## SrMg₂Sn₂ [I4/mmm, no. 139], ε_[110] = +2.4%, uniaxial
HSE06 hybrid DFT results
remark: without LO-TO splitting
highest phonon wavenumber at q = 0 (without LO–TO splitting): 250 cm⁻¹